Simulation summary

According to rev-vdW-DF2, the reaction Rh(acac)(CO)2* → Rh(CO)2* + acac* on Rh(111) precovered with 10.2 Si per nm² (1.57 nm² cell, acac: acetylacetonate) has a r(Rh···O) of the scissile bond in the transition structure of 2.76 Å, a magnitude of the imaginary frequency at the transition state in the rigid-slab approximation of 78 cm-1, a transition-state net Bader charge of the adsorbate of -1.25 e and an E$_{ZPE}$(TS) − E$_{ZPE}$(IS) of -0.02 eV.